First-principles data

Q: What does r2SCAN give for the recoil ejection of Zn from the surface of bare wurtzite ZnO(10-10) (kick along the outward normal to the Zn atom, which has 3 Zn-O bonds to the surface and lies 0.34 Å below the highest atom, 1.34 nm² cell at 0 K) (remark: on a coarse k-mesh that may miss the band edges)?
A: The calculated slab band gap before the recoil is 1.25 eV.

Q: What does r2SCAN give for the recoil ejection of F from the surface of fluorinated bixbyite In₂O₃(111) bearing 3.4 F per nm² in bridging sites (kick along the outward normal to the F atom, which has 3 F-In bonds to the surface and lies 0.32 Å below the highest atom, 1.78 nm² cell at 0 K) (remark: on a coarse k-mesh that may miss the band edges)?
A: The calculated slab band gap before the recoil is 1.75 eV.